We ran MACE-MPA-0 (machine-learned potential) on Ag5Au2 (I4/mmm, #139) and found that its formation energy is -0.02 eV/atom.
We ran PET-OMAD-S (machine-learned potential) on InGeSb (R3m, #160) and found that its formation energy is 0.08 eV/atom.
We ran PET-OMAD-S (machine-learned potential) on Zn4Hg3Se3Te4 (R3m, #160) and found that its formation energy is -0.32 eV/atom.
We ran OFR2 on SrNi2GaAl (I-4m2, #119) and found that its formation energy is -0.34 eV/atom.
When Mg2Zn2S3Se (R3m, #160) is calculated with HSE06 (remark: doubtful: it includes the strain energy of another functional's geometry), the formation energy is -1.19 eV/atom.
We ran r2SCAN+rVV10 on Ru2IrCo3Ni2 (Pmmm, #47) (remark: doubtful: it includes the strain energy of another functional's geometry) and found that its formation energy is 0.11 eV/atom.
When AgBiTe2 (R-3m, #166) (initial space group R-3m) is calculated with PBEsol, the formation energy is -0.13 eV/atom.
When Zr4Ga3Al (Pmm2) is calculated with optB86b-vdW (remark: doubtful: it includes the strain energy of another functional's geometry), the formation energy is -0.60 eV/atom.
When Ta4SiC2P (P-6m2, #187) is calculated with r2SCAN, the formation energy is -0.72 eV/atom.
When SrWAs3 (C2/m, #12) is calculated with HSE06 (remark: doubtful: it includes the strain energy of another functional's geometry), the formation energy is -0.22 eV/atom.
We ran PBEsol on Y12TlSn3 (P4/mmm, #123) and found that its formation energy is -0.42 eV/atom.
We ran SevenNet-l3i5 (machine-learned potential) on SiSeS (P4/mbm, #127) (remark: doubtful: it relaxed to a cell whose proportions differ from the given one's by over 8%) and found that its formation energy is 0.29 eV/atom.
We ran r2SCAN on ZnMoN2 (P3m1) and found that its formation energy is 0.05 eV/atom.
We ran rSCAN on Pd2Ni2GeTa (P4mm, #99) (remark: doubtful: it includes the strain energy of another functional's geometry) and found that its formation energy is -0.20 eV/atom.
When FeCo6Ge (P-6m2, #187) is calculated with MS-PBEl (remark: doubtful: it includes the strain energy of another functional's geometry), the formation energy is -0.02 eV/atom.
We ran PBEsol on InGa3N2As2 (P3m1, #156) and found that its formation energy is -0.12 eV/atom.
When Ir2Rh4Al3Sn3 (Pmmm, #47) is calculated with PET-OMat-S (machine-learned potential), the formation energy is -0.57 eV/atom.
We ran r2SCAN+rVV10 on NiMnO2F2 (Cmmm, #65) (remark: not the ground state) and found that its formation energy is -1.97 eV/atom.
We ran PBEsol on Ti3Fe4Ga (P4/mmm, #123) and found that its formation energy is -0.43 eV/atom.
We ran PBEsol on NaBiPb2O6 (P4mm, #99) and found that its formation energy is -1.03 eV/atom.
When BSeS (P-1, #2) is calculated with PET-MAD-S 1.6+D3(BJ) (machine-learned potential), the formation energy is -0.32 eV/atom.
When CeScSi (I4/mmm) is calculated with MACE-MPA-0 (machine-learned potential), the formation energy is -0.54 eV/atom.
We ran r2SCAN on Sr3Ga2Se6 (I4/mmm, #139) and found that its formation energy is -1.43 eV/atom.
We ran MS-B86bl on Li2HfF6 (P312, #149) and found that its formation energy is -3.28 eV/atom.
We ran r2SCAN+rVV10 on Ca4Ni4Cd (C2/m, #12) and found that its formation energy is -0.11 eV/atom.
When TaAl2 (Fddd, #70) is calculated with RPA@r2SCAN, the formation energy is -0.11 eV/atom.
When CsBiF4 (C2, #5) is calculated with SCAN (remark: doubtful: it includes the strain energy of another functional's geometry), the formation energy is -2.67 eV/atom.
When MgAgAlSe3 (Cm, #8) is calculated with rSCAN (remark: doubtful: it includes the strain energy of another functional's geometry), the formation energy is -0.96 eV/atom.
We ran r2SCAN on MoTa3Co7Cu (P3m1, #156) (remark: doubtful: it includes the strain energy of another functional's geometry) and found that its formation energy is -0.03 eV/atom.
We ran r2SCAN on GeSn3TeSe3 (Imma, #74) (Imma atomic arrangement with 50% mixed pairs) and found that its formation energy is -0.27 eV/atom.
When InSnSb (I4mm, #107) is calculated with r2SCAN, the formation energy is 0.16 eV/atom.
We ran vdW-DF-cx on BaSiF (R-3m) (remark: doubtful: it includes the strain energy of another functional's geometry) and found that its formation energy is -2.15 eV/atom.